Formula	Symmetry	Functional	κ_lat of a polycrystal with 50 nm grains normalised to the single-crystal value (vdW-corrected r2SCAN, T = 300 K) [%]
ordered Ga₀.₅Al₀.₅Sb	R3m	r2SCAN+rVV10	19